Computed values

With optB88-vdW//rev-vdW-DF2, we obtain for Rh(100) with an adlayer of B atoms (1.16 nm² cell) (remark: the surface itself rearranges; the thin slab's top layer has slid) an adlayer formation energy per adsorbate at 13.8/nm², with gaseous BH₃ and H₂ as reference states of -1.78 eV.
Calculations on an adlayer of Me-amd on Al/Cu-terminated θ-CuAl2(101) (1.41 nm² cell, Me-amd: N,N'-dimethylacetamidinate) with rev-vdW-DF2 (remark: not checked against measurements) yield an adlayer formation energy per adsorbate at 0.7 nm⁻², from CH₄(g), NH₃(g) and H₂(g) of 2.85 eV, an adlayer formation energy per adsorbate at 1.4 nm⁻², from CH₄(g), NH₃(g) and H₂(g) of 2.83 eV and an adlayer formation energy per adsorbate at 4.3 nm⁻², from CH₄(g), NH₃(g) and H₂(g) of 3.58 eV.
Calculations on a cyclopentadienyl adlayer on Al-terminated Ni₂Al₃(101̄1) (1.93 nm² cell) with r²SCAN+rVV10//rev-vdW-DF2 (remark: not checked against measurements) yield an adlayer formation energy per adsorbate at 3.6/nm², with gaseous CH₄ and H₂ as reference states of 5.70 eV, an adlayer formation energy per adsorbate at 4.1/nm², with gaseous CH₄ and H₂ as reference states of 5.91 eV and an adlayer formation energy per adsorbate at 5.2/nm², with gaseous CH₄ and H₂ as reference states of 6.32 eV.